DFT results

compound & space group & system & functional & remark & E$_{f}$ [eV] \\
\hline
hexagonal intermetallic Ba$_{4}$SrGaAl$_{5}$ & P$\bar{6}$m2, No. 187 & neutral Al on the Ba site (14-fold site), pure-element reservoirs, 44-atom supercell & SevenNet-0 (machine-learned potential) & - & 0.77 \\
MgGaSnN₃ & Cc, monoclinic & neutral Mg antisite on the Sn site (Mg_Sn), 36-atom cell, from the pure elements & DFT (LDA) & doubtful: it includes the strain energy of another functional's geometry & 1.94 \\
rhombohedral niobium gallium carbide Nb$_{2}$GaC & R3m, No. 160 & neutral C-site vacancy, pure-element reservoirs, 28-atom supercell & PET-OMat-S (machine-learned potential) & - & 2.30 \\
tetragonal uranium platinum carbide U$_{2}$PtC$_{2}$ & I4/mmm, No. 139 & neutral Pt-site vacancy, pure-element reservoirs, 25-atom supercell & SevenNet-l3i5 (machine-learned potential) & - & 1.77 \\